Computed values

r²SCAN+rVV10 gives Ba2InSe4 in P21/m a N_5d(EF) of Ba in states/(eV·Ba atom) of 0.010, a N_5s(EF) of In in states/(eV·In atom) of 0.007, a N_5p(EF) of In in states/(eV·In atom) of 0.013 and a N_4p(EF) of Se in states/(eV·Se atom) of 0.11. r²SCAN+rVV10 predicts that MoS2Te2W in No. 187 has a N_5d(EF) of W in states/(eV·W atom) of 0.079, a N_4d(EF) of Mo in states/(eV·Mo atom) of 0.032, a N_5s(EF) of Te in states/(eV·Te atom) of 0.00, a N_5p(EF) of Te in states/(eV·Te atom) of 0.11 and a N_3p(EF) of S in states/(eV·S atom) of 0.002. DFT-r2SCAN gives Ir2PdZn4 in No. 139 a N_5d(EF) of Ir in states/(eV·Ir atom) of 0.28, a N_4d(EF) of Pd in states/(eV·Pd atom) of 0.097 and a N_3d(EF) of Zn in states/(eV·Zn atom) of 0.009. DFT-r2SCAN predicts that CoFeP2Y in No. 119 has a N_4d(EF) of Y in states/(eV·Y atom) of 0.39, a N_3d(EF) of Fe in states/(eV·Fe atom) of 0.69, a N_3d(EF) of Co in states/(eV·Co atom) of 0.66 and a N_3p(EF) of P in states/(eV·P atom) of 0.13. r²SCAN+rVV10 gives BaBi2Cu in No. 129 a N_5d(EF) of Ba in states/(eV·Ba atom) of 0.46, a N_3d(EF) of Cu in states/(eV·Cu atom) of 0.18, a N_6s(EF) of Bi in states/(eV·Bi atom) of 0.017 and a N_6p(EF) of Bi in states/(eV·Bi atom) of 0.63. r²SCAN+rVV10 gives GeLa2S in No. 166 a N_5d(EF) of La in states/(eV·La atom) of 0.18, a N_4f(EF) of La in states/(eV·La atom) of 0.046, a N_4s(EF) of Ge in states/(eV·Ge atom) of 0.00, a N_4p(EF) of Ge in states/(eV·Ge atom) of 0.39 and a N_3p(EF) of S in states/(eV·S atom) of 0.050. DFT-r2SCAN gives CoFe2Ga2IrTi2 in No. 115 a N_3d(EF) of Ti in states/(eV·Ti atom) of 0.035, a N_3d(EF) of Fe in states/(eV·Fe atom) of 0.097, a N_3d(EF) of Co in states/(eV·Co atom) of 0.16, a N_5d(EF) of Ir in states/(eV·Ir atom) of 0.010, a N_4s(EF) of Ga in states/(eV·Ga atom) of 0.00 and a N_4p(EF) of Ga in states/(eV·Ga atom) of 0.008. DFT-r2SCAN predicts that AgAuYZn in No. 216 has a N_4d(EF) of Y in states/(eV·Y atom) of 1.22, a N_4d(EF) of Ag in states/(eV·Ag atom) of 0.061, a N_5d(EF) of Au in states/(eV·Au atom) of 0.083 and a N_3d(EF) of Zn in states/(eV·Zn atom) of 0.007. DFT-r2SCAN predicts that AgDySi in No. 189 has a N_5d(EF) of Dy in states/(eV·Dy atom) of 0.23, a N_4d(EF) of Ag in states/(eV·Ag atom) of 0.023 and a N_3p(EF) of Si in states/(eV·Si atom) of 0.11. DFT-r2SCAN gives Ba4RhSb in No. 15 a N_5d(EF) of Ba in states/(eV·Ba atom) of 0.66, a N_4d(EF) of Rh in states/(eV·Rh atom) of 0.20, a N_5s(EF) of Sb in states/(eV·Sb atom) of 0.013 and a N_5p(EF) of Sb in states/(eV·Sb atom) of 0.13. DFT-r2SCAN predicts that Au2GeSn in No. 166 has a N_5d(EF) of Au in states/(eV·Au atom) of 0.11, a N_5s(EF) of Sn in states/(eV·Sn atom) of 0.093, a N_5p(EF) of Sn in states/(eV·Sn atom) of 0.52, a N_4s(EF) of Ge in states/(eV·Ge atom) of 0.054 and a N_4p(EF) of Ge in states/(eV·Ge atom) of 0.70. DFT-r2SCAN predicts that AuHf2Nb2 in No. 139 has a N_5d(EF) of Hf in states/(eV·Hf atom) of 0.69, a N_4d(EF) of Nb in states/(eV·Nb atom) of 0.80 and a N_5d(EF) of Au in states/(eV·Au atom) of 0.10. DFT-r2SCAN predicts that GeNi4Y in No. 65 has a N_4d(EF) of Y in states/(eV·Y atom) of 0.46, a N_3d(EF) of Ni in states/(eV·Ni atom) of 0.62, a N_4s(EF) of Ge in states/(eV·Ge atom) of 0.049 and a N_4p(EF) of Ge in states/(eV·Ge atom) of 0.37. DFT-r2SCAN predicts that Ba2Ga3PdZn4 in No. 115 has a N_5d(EF) of Ba in states/(eV·Ba atom) of 0.60, a N_4d(EF) of Pd in states/(eV·Pd atom) of 0.23, a N_3d(EF) of Zn in states/(eV·Zn atom) of 0.013, a N_4s(EF) of Ga in states/(eV·Ga atom) of 0.034 and a N_4p(EF) of Ga in states/(eV·Ga atom) of 0.73. DFT-r2SCAN gives Ag6Au5 in No. 12 a N_4d(EF) of Ag in states/(eV·Ag atom) of 0.038 and a N_5d(EF) of Au in states/(eV·Au atom) of 0.076. DFT-r2SCAN predicts that YThPd6 in P4/mmm has a N_4d(EF) of Y in states/(eV·Y atom) of 0.19, a N_6d(EF) of Th in states/(eV·Th atom) of 0.21, a N_5f(EF) of Th in states/(eV·Th atom) of 0.060 and a N_4d(EF) of Pd in states/(eV·Pd atom) of 0.027. DFT-r2SCAN predicts that La5Co4 in C2/m has a N_5d(EF) of La in states/(eV·La atom) of 0.74, a N_4f(EF) of La in states/(eV·La atom) of 0.069 and a N_3d(EF) of Co in states/(eV·Co atom) of 0.44. r²SCAN+rVV10 gives PdTe4 in No. 53 a N_4d(EF) of Pd in states/(eV·Pd atom) of 0.23, a N_5s(EF) of Te in states/(eV·Te atom) of 0.019 and a N_5p(EF) of Te in states/(eV·Te atom) of 0.38. DFT-r2SCAN predicts that C2InTeZr4 in No. 187 has a N_4d(EF) of Zr in states/(eV·Zr atom) of 0.29, a N_5s(EF) of In in states/(eV·In atom) of 0.023, a N_5p(EF) of In in states/(eV·In atom) of 0.12, a N_2p(EF) of C in states/(eV·C atom) of 0.027, a N_5s(EF) of Te in states/(eV·Te atom) of 0.002 and a N_5p(EF) of Te in states/(eV·Te atom) of 0.076. DFT-r2SCAN gives Cu3Hf2 in No. 139 a N_5d(EF) of Hf in states/(eV·Hf atom) of 0.85 and a N_3d(EF) of Cu in states/(eV·Cu atom) of 0.097. DFT-r2SCAN gives Ca3Pd2Sb2 in No. 57 a N_3d(EF) of Ca in states/(eV·Ca atom) of 0.15, a N_4d(EF) of Pd in states/(eV·Pd atom) of 0.11, a N_5s(EF) of Sb in states/(eV·Sb atom) of 0.008 and a N_5p(EF) of Sb in states/(eV·Sb atom) of 0.15. r²SCAN+rVV10 predicts that Co5La12Rh in No. 12 has a N_5d(EF) of La in states/(eV·La atom) of 1.04, a N_4f(EF) of La in states/(eV·La atom) of 0.088, a N_3d(EF) of Co in states/(eV·Co atom) of 0.25 and a N_4d(EF) of Rh in states/(eV·Rh atom) of 0.16. DFT-r2SCAN predicts that B4RhY in No. 55 has a N_4d(EF) of Y in states/(eV·Y atom) of 0.25, a N_4d(EF) of Rh in states/(eV·Rh atom) of 0.46 and a N_2p(EF) of B in states/(eV·B atom) of 0.13. DFT-r2SCAN gives In3Ni2Y in No. 191 a N_4d(EF) of Y in states/(eV·Y atom) of 0.74, a N_3d(EF) of Ni in states/(eV·Ni atom) of 0.59, a N_5s(EF) of In in states/(eV·In atom) of 0.025 and a N_5p(EF) of In in states/(eV·In atom) of 0.31. r²SCAN+rVV10 gives S5SnY5 in No. 12 a N_4d(EF) of Y in states/(eV·Y atom) of 0.34, a N_5s(EF) of Sn in states/(eV·Sn atom) of 0.001, a N_5p(EF) of Sn in states/(eV·Sn atom) of 0.10 and a N_3p(EF) of S in states/(eV·S atom) of 0.034. DFT-r2SCAN predicts that Sm3NpN4 in P2/c has a N_5d(EF) of Sm in states/(eV·Sm atom) of 0.35, a N_6d(EF) of Np in states/(eV·Np atom) of 0.16, a N_5f(EF) of Np in states/(eV·Np atom) of 0.78 and a N_2p(EF) of N in states/(eV·N atom) of 0.048. DFT-r2SCAN gives La7P12Pd17 in No. 12 a N_5d(EF) of La in states/(eV·La atom) of 0.49, a N_4f(EF) of La in states/(eV·La atom) of 0.073, a N_4d(EF) of Pd in states/(eV·Pd atom) of 0.37 and a N_3p(EF) of P in states/(eV·P atom) of 0.44. DFT-r2SCAN predicts that AlGa10Hf4Zn in No. 99 has a N_5d(EF) of Hf in states/(eV·Hf atom) of 0.42, a N_3d(EF) of Zn in states/(eV·Zn atom) of 0.010, a N_4s(EF) of Ga in states/(eV·Ga atom) of 0.035, a N_4p(EF) of Ga in states/(eV·Ga atom) of 0.11 and a N_3p(EF) of Al in states/(eV·Al atom) of 0.092. DFT-r2SCAN gives Mo5Cr3 in Cmmm a N_4d(EF) of Mo in states/(eV·Mo atom) of 0.46 and a N_3d(EF) of Cr in states/(eV·Cr atom) of 0.46. DFT-r2SCAN predicts that Si3TiY in No. 194 has a N_4d(EF) of Y in states/(eV·Y atom) of 0.20, a N_3d(EF) of Ti in states/(eV·Ti atom) of 0.55 and a N_3p(EF) of Si in states/(eV·Si atom) of 0.12. DFT-r2SCAN gives Bi4Pd15Zn in No. 123 a N_4d(EF) of Pd in states/(eV·Pd atom) of 0.33, a N_3d(EF) of Zn in states/(eV·Zn atom) of 0.004, a N_6s(EF) of Bi in states/(eV·Bi atom) of 0.041 and a N_6p(EF) of Bi in states/(eV·Bi atom) of 0.61. r²SCAN+rVV10 gives AgSbSr in No. 189 a N_4d(EF) of Sr in states/(eV·Sr atom) of 0.002, a N_4d(EF) of Ag in states/(eV·Ag atom) of 0.001, a N_5s(EF) of Sb in states/(eV·Sb atom) of 0.00 and a N_5p(EF) of Sb in states/(eV·Sb atom) of 0.006.